Simulation summary

ωB97M-V//r2SCAN+rVV10 predicts that the reaction O-H* + Hf(NEtMe)4 → O-Hf(NEtMe)3* + HNEtMe (Hf(NEtMe)4 = tetrakis(ethylmethylamido)hafnium) at a full inhibitor layer of trimethoxy(propyl)silane (bound by Si(nPr)(OMe)3 + H* → SiC5H13O2* + CH4O; 2.5 per nm²), less one molecule per cell, on amorphous HfO2 with 6.7 OH/nm² (1.19 nm² cell) (remark: not checked against measurements; one patch of a glass that a learned potential made) has a transition-state energy (relative to the separated reactants) of 0.16 eV, a shift of the transition-state energy by the inhibitor (inhibited less uninhibited surface, each at its best site) of 2.41 eV, a reaction energy (from the separated reactants to the adsorbed products) of -1.08 eV and a reaction energy (from the separated reactants to the separated products) of -0.74 eV.
ωB97M-V//r2SCAN+rVV10 predicts that the reaction O-H* + Hf(MeCp)2Me(OMe) → O-Hf(MeCp)2Me* + MeOH (Hf(MeCp)2Me(OMe) = methoxo(methyl)bis(methylcyclopentadienyl)hafnium) at a full inhibitor layer of butylphosphonic acid (bound by BuPO3H2 + OH* → PC4H10O3* + H2O; 3.4 per nm²) on amorphous SiO2 with 4.1 OH/nm² (1.45 nm² cell) (remark: not checked against measurements; a higher saddle may lie on the way; a spectator ligand has slipped on or left its metal; an unconfirmed saddle; one patch of a glass that a learned potential made; the slab has a lower form) has a transition-state energy (relative to the separated reactants) of 2.05 eV, an activation barrier (from the adsorbed state) of 3.21 eV and a shift of the transition-state energy by the inhibitor (inhibited less uninhibited surface, each at its best site) of 2.97 eV.
r2SCAN+rVV10 gives the reaction Mo(CO)6 → Mo(CO)5* + CO* at a full inhibitor layer of N,N-dimethylaniline (bound by PhNMe2 → C8H10N* + ½ H2; 2.0 per nm²) on clean (110) surface of tungsten (1.48 nm² cell) (remark: not checked against measurements) a transition-state energy (relative to the separated reactants) of -0.09 eV, an activation barrier (from the adsorbed state) of 0.46 eV, a shift of the transition-state energy by the inhibitor (inhibited less uninhibited surface, each at its best site) of 5.51 eV and a reaction energy (from the separated reactants to the adsorbed products) of -2.16 eV.
ωB97M-V//r2SCAN+rVV10 gives the reaction Si(nPr)Cl3 → Si(nPr)Cl2* + Cl* (Si(nPr)Cl3 = trichloro(propyl)silane) on amorphous Al2O3 with 7.2 OH/nm² (1.11 nm² cell) (remark: r2SCAN+rVV10 missed its lab check on barriers; one patch of a glass that a learned potential made; the slab has a lower form) a transition-state energy (relative to the separated reactants) of -0.05 eV.
optB88-vdW//r2SCAN+rVV10 predicts that the reaction Ru(tmm)(CO)3 → C7H5O3Ru* + H* (by C-H scission; Ru(tmm)(CO)3 = tricarbonyl(trimethylenemethane)ruthenium) at a full inhibitor layer of butylamine (bound by BuNH2 → C4H10N* + ½ H2; 2.5 per nm²) on clean (0001) surface of ruthenium (1.57 nm² cell) (remark: not checked against measurements; the inhibitors move aside, over an unknown barrier) has a transition-state energy (relative to the separated reactants) of -0.08 eV, an activation barrier (from the adsorbed state) of 0.73 eV, a shift of the transition-state energy by the inhibitor (inhibited less uninhibited surface, each at its best site) of 2.65 eV and a reaction energy (from the separated reactants to the adsorbed products) of -0.46 eV.
r2SCAN+rVV10 predicts that the reaction [C5H7O2]* + RuCp2 → C5H5* + [C5H7O2]Ru(C5H5) (RuCp2 = bis(cyclopentadienyl)ruthenium) at a full inhibitor layer of acetylacetone (enol) (bound by Hacac + NH2* → C5H7O2* + NH3; 3.4 per nm²), less one molecule per cell, on amorphous Si3N4 with 4.3×10¹⁴ cm⁻² NH2 and 4.3×10¹⁴ cm⁻² NH (1.16 nm² cell) (remark: not checked against measurements; from a constrained structure, not a true saddle; its edge-sharing tetrahedra may be unusually reactive; one patch of a glass that a learned potential made; the slab has a lower form) has a transition-state energy (relative to the separated reactants) of 5.05 eV and an activation barrier (from the adsorbed state) of 5.79 eV.
optB88-vdW//r2SCAN+rVV10 gives the reaction [C5H4N]* + Ru(tmm)(CO)3 → [C5H4N]Ru(tmm)(CO)2* + CO (Ru(tmm)(CO)3 = tricarbonyl(trimethylenemethane)ruthenium) at a full inhibitor layer of pyridine (bound by pyridine → C5H4N* + ½ H2; 4.5 per nm²), less one molecule per cell, on pristine TiN(100) (1.78 nm² cell) (remark: not checked against measurements; from a constrained structure, not a true saddle) a transition-state energy (relative to the separated reactants) of 4.16 eV and an activation barrier (from the adsorbed state) of 4.76 eV.